Calculated properties

Compound, Symmetry, Theory, Remark, Result
MoS2, P63/mmc, HSE06 + spin-orbit coupling, -, thermopower of the undoped material at 900 K assuming DOS-proportional scattering 445 μV/K
BaS3, P21212, r2SCAN + spin-orbit coupling, "The undoped crystal's own electrons and holes change the coefficient by 10 μV/K or more up to 10¹⁸ per cm³ at 900 K, and the second set's often at heavier doping and lower temperature too. Those values hang on the gap, and on giving electrons and holes the same relaxation time. r2SCAN usually makes a gap too narrow. HSE06 gives these bands a gap of 1.98 eV", thermopower of the undoped material at 600 K assuming DOS-proportional scattering -1063 μV/K
BaMg₂Pb₂ intermetallic, "P4/nmm, #129", HSE06 + spin-orbit coupling, -, thermopower of the undoped material at 300 K assuming DOS-proportional scattering -33 μV/K
Bi₃SeS₃, "P2₁/m, #11", HSE06 + spin-orbit coupling, -, thermopower of the undoped material at 300 K assuming DOS-proportional scattering -3 μV/K; thermopower of the undoped material at 600 K assuming DOS-proportional scattering 2 μV/K; thermopower of the undoped material at 900 K assuming DOS-proportional scattering 8 μV/K
Ca₃Ga₅ intermetallic, "Cmcm, #63", r2SCAN + spin-orbit coupling, "The undoped crystal's own electrons and holes change the coefficient by 10 μV/K or more up to 10²¹ per cm³ at 300 K, up to 10²¹ at 600 K and up to 10²¹ at 900 K, and the second set's often at heavier doping and lower temperature too. Those values hang on the overlap, and on giving electrons and holes the same relaxation time. r2SCAN can close a real gap. HSE06 gives these bands no gap", thermopower of the undoped material at 300 K assuming DOS-proportional scattering 2 μV/K; thermopower of the undoped material at 600 K assuming DOS-proportional scattering 5 μV/K; thermopower of the undoped material at 900 K assuming DOS-proportional scattering 9 μV/K
ordered W₀.₈₇₅Mo₀.₁₂₅Se₂, "P-6m2, #187", HSE06 + spin-orbit coupling, -, thermopower of the undoped material at 600 K assuming DOS-proportional scattering 372 μV/K
Ge3As2Te6, R-3m, r2SCAN + spin-orbit coupling, "The undoped crystal's own electrons and holes change the coefficient by 10 μV/K or more up to 10¹⁸ per cm³ at 300 K, up to 10¹⁹ at 600 K and up to 10²⁰ at 900 K, and the second set's often at heavier doping and lower temperature too. Those values hang on the gap, and on giving electrons and holes the same relaxation time. r2SCAN usually makes a gap too narrow", thermopower of the undoped material at 300 K assuming DOS-proportional scattering 19 μV/K; thermopower of the undoped material at 600 K assuming DOS-proportional scattering 20 μV/K; thermopower of the undoped material at 900 K assuming DOS-proportional scattering 7 μV/K
ordered SnTe₀.₂₅S₀.₇₅, "Pm, #6", HSE06 + spin-orbit coupling, -, thermopower of the undoped material at 300 K assuming DOS-proportional scattering 148 μV/K
CuAuAl2O4, P-6m2, r2SCAN + spin-orbit coupling, "The undoped crystal's own electrons and holes change the coefficient by 10 μV/K or more up to 10¹⁸ per cm³ at 900 K, and the second set's often at heavier doping and lower temperature too. Those values hang on the gap, and on giving electrons and holes the same relaxation time. r2SCAN usually makes a gap too narrow. HSE06 gives these bands a gap of 2.11 eV", thermopower of the undoped material at 600 K assuming DOS-proportional scattering -830 μV/K
trigonal BaSi₂, "P-3m1, #164", HSE06 + spin-orbit coupling, -, thermopower of the undoped material at 300 K assuming DOS-proportional scattering -6 μV/K; thermopower of the undoped material at 600 K assuming DOS-proportional scattering -14 μV/K; thermopower of the undoped material at 900 K assuming DOS-proportional scattering -20 μV/K
barium strontium telluride Ba₅SrTe₆, "C2/m, #12", HSE06 + spin-orbit coupling, -, thermopower of the undoped material at 900 K assuming DOS-proportional scattering -332 μV/K
Cd₅OS₄, "I-4m2, #119", HSE06 + spin-orbit coupling, -, thermopower of the undoped material at 900 K assuming DOS-proportional scattering -941 μV/K